Computed values

r²SCAN gives a (01-12)-oriented Y₄Cu₂Te₃ surface (P-3m1, No. 164) a vacuum work function of 3.14 eV.
r²SCAN predicts that a (201)-oriented Ho₂InGe₂ surface (P4/mbm, No. 127) has a vacuum work function of 3.93 eV.
r²SCAN gives the (10-12) surface of Ni2Ge (P63/mmc) (no spin) a vacuum work function of 4.83 eV.
r²SCAN predicts that a (130)-oriented Y₂AcSeS₃ surface (Cmcm, No. 63) has a vacuum work function of 2.28 eV.
r²SCAN predicts that the (010) surface of Cu6IrO8 (Immm) has a vacuum work function of 5.53 eV.
r²SCAN predicts that a (101)-oriented EuNi₂As₂ surface (P4/nmm, No. 129) has a vacuum work function of 2.93 eV.
r²SCAN predicts that a (03-31)-oriented V₃GaSi₅ surface (P3₁21, No. 152) has a vacuum work function of 4.45 eV.
r²SCAN gives the (101) surface of Sc2Fe3Si5 (P4/mnc) a vacuum work function of 4.03 eV.
r²SCAN gives a (010)-oriented Ti₂CoAl₂Si surface (Cmcm, No. 63) a vacuum work function of 4.04 eV.
r²SCAN predicts that a (11-2)-oriented Nb₄Fe₅Ni₂Si surface (C2/m, No. 12) has a vacuum work function of 3.96 eV.
r²SCAN gives the (110) surface of NiIr7 (Fm-3m) a vacuum work function of 5.03 eV.
r²SCAN gives a (111)-oriented B2 MnNi surface (Pm-3m, No. 221) a vacuum work function of 4.02 eV.
GGA-PBEsol predicts that the (112) surface of NbZnAlGe (I-4m2) has a vacuum work function of 4.50 eV.
r²SCAN predicts that the (511) surface of ZrGa2 (Cmmm) has a vacuum work function of 3.99 eV.
r²SCAN predicts that a (313)-oriented Re₆C₂N surface (Cmcm, No. 63) has a vacuum work function of 4.89 eV.
r2SCAN+rVV10 predicts that a (510)-oriented ordered RhIn₀.₈Al₀.₂ surface (C2/m, No. 12) has a vacuum work function of 4.81 eV.
r²SCAN predicts that a (102)-oriented SmCoGa₅ surface (P4/mmm, No. 123) (no spin) has a vacuum work function of 4.13 eV.
r²SCAN gives a (111)-oriented PaPt₅Al surface (P4/mmm, No. 123) a vacuum work function of 4.38 eV.
r²SCAN predicts that a (100)-oriented ZrWCo₄ surface (F-43m, No. 216) has a vacuum work function of 4.43 eV.
r²SCAN predicts that a (117)-oriented Sc₄Zr₂Ti₃Al₁₉ surface (Pmmm, No. 47) has a vacuum work function of 4.24 eV.
r²SCAN predicts that a (10-1)-oriented FeCoGe₂ surface (P2₁, No. 4) has a vacuum work function of 4.74 eV.
r²SCAN predicts that a (01-15)-oriented SrTa₂N₂ surface (R-3m, No. 166) has a vacuum work function of 2.60 eV.
r²SCAN gives a (111)-oriented Cr₂C surface (Pnnm, No. 58) a vacuum work function of 4.70 eV.
GGA-PBEsol predicts that a (211)-oriented NaReO₃ surface (Pm-3m, No. 221) has a vacuum work function of 4.34 eV.
r²SCAN predicts that a (001)-oriented Sc₃Ag₂Zn₂ surface (Immm, No. 71) has a vacuum work function of 3.29 eV.
r2SCAN+rVV10 predicts that a (101)-oriented Sc₅SbTe₅ surface (C2/m, No. 12) has a vacuum work function of 3.85 eV.
r²SCAN predicts that a (210)-oriented Ca₅Ag₂Sn₄ surface (Pbam, No. 55) has a vacuum work function of 3.06 eV.
r2SCAN+rVV10 gives a (001)-oriented CuGe₆Te₇ surface (P-1, No. 2) a vacuum work function of 4.95 eV.
r2SCAN+rVV10 gives a (11-21)-oriented TlBi₂ surface (P6/mmm, No. 191) a vacuum work function of 3.86 eV.
r²SCAN gives a (10-10)-oriented Be₃TaN₃ surface (P6₃/mmc, No. 194) a vacuum work function of 3.27 eV.
r²SCAN gives a (301)-oriented Co₈Ge surface (I4/mmm, No. 139) a vacuum work function of 4.92 eV.
r²SCAN gives a (3-1-24)-oriented Ta₁₃ZnC₁₄ surface (R-3, No. 148) a vacuum work function of 3.60 eV.